rhombohedral Zr₂CBi (space group No. 166) by r²SCAN → Re ε_r at 633 nm wavelength 2.0, optical dielectric constant (imaginary part, 633 nm) 17
rhombohedral CsUSe₂ (space group No. 166) by r2SCAN+rVV10 → Re ε_r at 633 nm wavelength 3.9, optical dielectric constant (imaginary part, 633 nm) 0.97
tetragonal CaCu₅In (space group No. 119) by r²SCAN → Re ε_r at 633 nm wavelength -15, optical dielectric constant (imaginary part, 633 nm) 9.5
Li2BaMg2Si2 (space group R-3m) by r²SCAN → Re ε_r at 633 nm wavelength 14, optical dielectric constant (imaginary part, 633 nm) 15
orthorhombic LaNiRu (space group No. 74) by r²SCAN → Re ε_r at 633 nm wavelength -0.89, optical dielectric constant (imaginary part, 633 nm) 27
hexagonal ScRuSb (space group No. 189) by r²SCAN → Re ε_r at 633 nm wavelength 11, optical dielectric constant (imaginary part, 633 nm) 17
rhombohedral TaRh₃ (space group No. 166) by r²SCAN → Re ε_r at 633 nm wavelength 15, optical dielectric constant (imaginary part, 633 nm) 24
MgRuGa5 (space group P4/mmm) by r²SCAN → Re ε_r at 633 nm wavelength -2.4, optical dielectric constant (imaginary part, 633 nm) 31